{"formula": "intermetallic VMnCr", "sg": "Cmmm", "case": "periodic 1/1 multilayer", "xc": "DFT (LDA)", "calculated Eg [eV]": 0.00}
{"formula": "HfNbSeSTe2", "sg": "P3m1", "case": "periodic 2/2 multilayer", "xc": "LAK", "DOS near EF (about ±0.4 eV) [states/eV per atom]": 0.431}
{"formula": "Ca2Mg2TaNbN6", "sg": "P1", "case": "2 + 2 superlattice", "xc": "DFT (r2SCAN)", "orientationally averaged effective hole mass (harmonic average) [m_0]": 0.594}
{"formula": "intermetallic Ta2Pd5Ir5", "sg": "P2/m", "case": "periodic 1/1 multilayer", "xc": "hybrid DFT (HSE06)", "ΔHf [eV atom⁻¹]": -0.33}
{"formula": "Li3AgH4Se2S2", "sg": "P1", "case": "periodic 1/1 multilayer", "xc": "DFT-PBEsol", "V/N [Å³ per atom]": 16.7}
{"formula": "Ru2BiSb (ruthenium bismuth antimonide)", "sg": "Pmc21", "case": "periodic 1/1 multilayer", "xc": "DFT (r2SCAN)", "mean separation ⟨d⟩ between bismuth and its 6 closest neighbors [Å]": 2.724}
{"formula": "intermetallic CoSnPb", "sg": "P4/mbm", "case": "periodic 1/1 multilayer", "xc": "HISS", "calculated Eg [eV]": 0.00}
{"formula": "intermetallic MoWPt4Pd4", "sg": "P2/m", "case": "periodic 1/1 multilayer", "xc": "WC", "calculated Eg [eV]": 0.00}
{"formula": "Zn2Hg4TeSSe4", "sg": "Cm", "case": "periodic 2/2 multilayer", "xc": "DFT (r2SCAN)", "mean separation ⟨d⟩ between sulfur and its 4 closest neighbors [Å]": 2.492, "mean separation ⟨d⟩ between tellurium and its 4 closest neighbors [Å]": 2.705}
{"formula": "CdZn5S6 (cadmium zinc sulfide)", "sg": "R3", "xc": "DFT (r2SCAN)", "ΔHf [eV atom⁻¹]": -0.94}
{"formula": "CdBr2 (cadmium bromide)", "case": "2D slab, 2L, θ = 180°, Br atop Cd", "xc": "PBEsol+D3", "calculated Eg (direct) [eV]": 2.965}
{"formula": "intermetallic Ni2ZnHgGa2", "sg": "P-4m2", "case": "periodic 2/2 multilayer", "xc": "DFT (r2SCAN)", "calculated density [g cm⁻³]": 9.016, "avg. NN distance rNN [Å]": 2.477, "lattice constant a [Å]": 4.210, "lattice parameter c [Å]": 10.87, "mean separation ⟨d⟩ between zinc and its 10 closest neighbors [Å]": 2.697, "mean separation ⟨d⟩ between mercury and its 10 closest neighbors [Å]": 2.777}
{"formula": "intermetallic Ti2CoAl2", "sg": "I4mm", "xc": "MACE-MPA-0 (machine-learned potential)", "K0 [GPa]": 138}
{"formula": "SiGe", "sg": "P21", "case": "periodic 2/2 multilayer", "xc": "Tersoff (force field)", "V/N [Å³ per atom]": 20.4}
{"formula": "intermetallic Nb2Ru4TiAl", "sg": "P4/mmm", "case": "periodic 1/1 multilayer", "xc": "PET-OMat-S (machine-learned potential)", "K0 [GPa]": 218}
{"formula": "CaPbCu4O6", "sg": "Pmm2", "case": "1 + 1 superlattice", "xc": "DFT (r2SCAN)", "DOS near EF (about ±0.4 eV) [states/eV per atom]": 0.299}
{"formula": "AgGaSeS", "sg": "P-4m2", "case": "periodic 2/2 multilayer", "xc": "SevenNet-0+D3(BJ) (machine-learned potential)", "elastic stiffness constant C44 [GPa]": 14.83, "VRH Poisson's ratio": 0.387, "longitudinal sound speed in the polycrystalline material [km/s]": 3.876, "polycrystalline transverse sound velocity [km/s]": 1.664, "Debye temperature ΘD from the average sound velocity [K]": 197.5}
{"formula": "FrKAg2Te2", "sg": "P-3m1", "xc": "DFT (r2SCAN)", "ΔHf [eV atom⁻¹]": -0.76}
{"formula": "SrCaAg2P2 (strontium calcium silver phosphide)", "sg": "P-3m1", "xc": "PET-OMAD-S (machine-learned potential)", "V/N [Å³ per atom]": 21.3}
{"formula": "Rb2Al2AsP", "sg": "P2/c", "case": "periodic 2/2 multilayer", "xc": "hybrid DFT (HSE06)", "average electron effective mass [m_0]": 0.41}
{"formula": "CrB-type YGe", "xc": "DFT-PBEsol", "V/N [Å³ per atom]": 22.0}
{"formula": "TiSiO4 (titanium orthosilicate)", "sg": "I41/amd", "xc": "DFT (r2SCAN)", "calculated Eg [eV]": 3.11}
{"formula": "intermetallic LaCd3", "sg": "Fm-3m", "xc": "DFT-PBEsol", "V/N [Å³ per atom]": 24.0}
{"formula": "Sc4Zn2SeS", "sg": "Amm2", "case": "periodic 1/1 multilayer", "xc": "DFT (r2SCAN)", "DOS near EF (about ±0.4 eV) [states/eV per atom]": 0.597}
{"formula": "AgAuF4 (silver tetrafluoroaurate)", "sg": "Pmmn", "case": "periodic 2/2 multilayer", "xc": "r2SCAN+D3(BJ)", "ΔHf [eV atom⁻¹]": -1.07}
{"formula": "V2CSn MAX phase", "xc": "DFT (r2SCAN)", "ΔHf [eV atom⁻¹]": -0.41}
{"formula": "K2FeRuO6", "sg": "Fm-3m", "case": "1 + 1 superlattice", "xc": "DFT-PBEsol", "remark": "doubtful", "ΔHf [eV atom⁻¹]": -1.27}
{"formula": "Zr6Ga2CN", "sg": "Amm2", "case": "periodic 2/2 multilayer", "xc": "DFT-PBEsol", "ΔHf [eV atom⁻¹]": -0.96}
{"formula": "intermetallic MnPtNi6", "sg": "P4/mmm", "case": "periodic 1/1 multilayer", "xc": "PBEsol+SOC", "DOS near EF (about ±0.4 eV) [states/eV per atom]": 1.444, "maximum local spin moment [Bohr magnetons]": 3.103, "highest atom-resolved orbital moment mL in absolute value [Bohr magnetons]": 0.086}
{"formula": "Zn2SnGeAs4", "sg": "I-4", "case": "periodic 1/1 multilayer", "xc": "hybrid DFT (HSE06)", "remark": "doubtful: a label or description may not fit the structure that was computed", "calculated Eg [eV]": 0.87}
{"formula": "intermetallic Hf2MnNi2", "sg": "Immm", "xc": "N12", "remark": "doubtful: it relaxed to a cell whose proportions differ from the given one's by over 8%", "DOS near EF (about ±0.4 eV) [states/eV per atom]": 1.086, "spin polarization P close to the Fermi level [%]": -8.47, "maximum local spin moment [Bohr magnetons]": 1.939}
{"formula": "intermetallic Rh2PtAl4", "sg": "R-3m", "xc": "PET-OMat-S (machine-learned potential)", "V/N [Å³ per atom]": 15.1}